{"formula": "Cu4 Ni2 Pt1", "sg": "R3m, no. 160", "case": "+2% uniaxial deformation along [0001], cell otherwise fixed", "xc": "EAM (force field)", "E(ε) − E(0) [meV per atom]": 3.586, "tension-positive uniaxial stress [GPa]": 4.699}
{"formula": "Sr2ZrTiO6", "sg": "Fm-3m", "case": "-1% biaxial strain in the (111) plane", "xc": "rigid-ion Morse (force field)", "E(ε) − E(0) [meV per atom]": 2.736, "mean biaxial stress (tension positive) [GPa]": -3.371}
{"formula": "Ge2 Pd1 Ru1", "sg": "Pmn21, no. 31", "case": "(100) in-plane biaxial strain of +1.5%, no out-of-plane cell relaxation", "xc": "DFT-PBE", "E(ε) − E(0) [meV per atom]": 8.334, "mean biaxial stress (tension positive) [GPa]": 5.511}
{"formula": "Ge1 Si1", "sg": "Pmma, no. 51", "case": "applied [010]–[100] shear of +3.6%", "xc": "MACE-MPA-0 (machine-learned potential)", "E(ε) − E(0) [meV per atom]": 2.718, "shear stress σ_s [GPa]": 1.111}
{"formula": "Ge3 Si7", "sg": "Imm2, no. 44", "case": "(001) biaxial strain, ε = +3%", "xc": "GFN1-xTB (tight binding)", "E(ε) − E(0) [meV per atom]": 14.42, "mean biaxial stress (tension positive) [GPa]": 3.263}
{"formula": "AlBNP", "sg": "P3m1", "case": "+2% biaxial strain in the (0001) plane, other dimensions held", "xc": "DFT (LDA)", "E(ε) − E(0) [meV per atom]": 12.39, "mean biaxial stress (tension positive) [GPa]": 8.504}
{"formula": "ReO3-type WO3", "case": "(001) biaxial strain, ε = -0.5%", "xc": "DFT-PBE", "E(ε) − E(0) [meV per atom]": 1.441, "mean biaxial stress (tension positive) [GPa]": -3.390}
{"formula": "AgAl", "sg": "P-6m2", "case": "+2.4% uniaxial strain along [0001], other dimensions held", "xc": "SevenNet-0 (machine-learned potential)", "E(ε) − E(0) [meV per atom]": 4.363, "tension-positive uniaxial stress [GPa]": 3.278}
{"formula": "CrPb2O5", "sg": "C2/m", "case": "-0.8% uniaxial strain along [100]", "xc": "DFT-PBEsol", "E(ε) − E(0) [meV per atom]": 0.206, "tension-positive uniaxial stress [GPa]": -0.528}
{"formula": "Co1 Ni3 Pd2", "sg": "C2, no. 5", "case": "-2% uniaxial strain parallel to [001]", "xc": "EAM (force field)", "E(ε) − E(0) [meV per atom]": 2.040, "tension-positive uniaxial stress [GPa]": -2.601}
{"formula": "Ga3 In1 S3 Se1", "sg": "P3m1, no. 156", "case": "-3% uniaxial strain parallel to [0001]", "xc": "PET-OMAD-S+D3(BJ) (machine-learned potential)", "E(ε) − E(0) [meV per atom]": 3.739, "tension-positive uniaxial stress [GPa]": -1.926}
{"formula": "K2NaAlF6", "sg": "Fm-3m", "case": "+1.5% biaxial strain in the (111) plane, other dimensions held", "xc": "PBE+D3", "E(ε) − E(0) [meV per atom]": 2.138, "mean biaxial stress (tension positive) [GPa]": 1.526}
{"formula": "Ge1 Ni1 Pt1 Si1", "sg": "P21/m, no. 11", "case": "+3% uniaxial deformation along [100], cell otherwise fixed", "xc": "MACE-MPA-0 (machine-learned potential)", "E(ε) − E(0) [meV per atom]": 8.933, "tension-positive uniaxial stress [GPa]": 6.221}
{"formula": "Pd5InAs", "sg": "P4/mmm", "case": "+2% biaxial strain in the (001) plane", "xc": "MACE-MPA-0 (machine-learned potential)", "E(ε) − E(0) [meV per atom]": 6.489, "mean biaxial stress (tension positive) [GPa]": 3.009}
{"formula": "Ba2 O6 Ti1 Zr1", "sg": "P4/mmm, no. 123", "case": "+2% uniaxial strain parallel to [001]", "xc": "DFT-PBE", "E(ε) − E(0) [meV per atom]": 3.826, "tension-positive uniaxial stress [GPa]": 4.320}
{"formula": "Al1 Ga5 N6", "sg": "P31m, no. 157", "case": "(0001) biaxial strain, ε = +1.5%", "xc": "GFN1-xTB (tight binding)", "E(ε) − E(0) [meV per atom]": 3.762, "mean biaxial stress (tension positive) [GPa]": 3.042}
{"formula": "Ga1 In1 Se2", "sg": "I222, no. 23", "case": "(001) in-plane biaxial strain of +1.5%, no out-of-plane cell relaxation", "xc": "DFT (r2SCAN)", "E(ε) − E(0) [meV per atom]": 2.549, "mean biaxial stress (tension positive) [GPa]": 1.117}
{"formula": "Ge1 O4 Si1", "sg": "Cmmm, no. 65", "case": "(001) in-plane biaxial strain of +1.6%, no out-of-plane cell relaxation", "xc": "rigid-ion Morse (force field)", "E(ε) − E(0) [meV per atom]": 8.230, "mean biaxial stress (tension positive) [GPa]": 8.802}
{"formula": "NbMnSi", "sg": "P-62m", "case": "+3% biaxial strain in the (0001) plane, other dimensions held", "xc": "PET-OMat-S (machine-learned potential)", "E(ε) − E(0) [meV per atom]": 28.28, "mean biaxial stress (tension positive) [GPa]": 10.05}
{"formula": "Al1 Cu1 La4 O8", "sg": "C2/m, no. 12", "case": "(010) biaxial strain, ε = +2.4%", "xc": "MACE-MPA-0 (machine-learned potential)", "E(ε) − E(0) [meV per atom]": 10.58, "mean biaxial stress (tension positive) [GPa]": 5.002}
{"formula": "SrCaZrTiO6", "sg": "I-4", "case": "-1% uniaxial strain along [100]", "xc": "rigid-ion Morse (force field)", "E(ε) − E(0) [meV per atom]": 0.823, "tension-positive uniaxial stress [GPa]": -2.082}
{"formula": "C5 Ta4 W1", "sg": "I4/m, no. 87", "case": "+4.5% uniaxial deformation along [001], cell otherwise fixed", "xc": "DFT-PBE", "remark": "doubtful", "E(ε) − E(0) [meV per atom]": 37.91}
{"formula": "IrRh2Co3", "sg": "Cm", "case": "+2.25% shear strain between [010] and [001]", "xc": "PET-OMat-S (machine-learned potential)", "E(ε) − E(0) [meV per atom]": 2.108, "shear stress σ_s [GPa]": 2.372}
{"formula": "SnSiO4", "sg": "C2", "case": "-1% biaxial strain in the (001) plane", "xc": "MACE-MPA-0 (machine-learned potential)", "E(ε) − E(0) [meV per atom]": 0.649, "mean biaxial stress (tension positive) [GPa]": -0.558}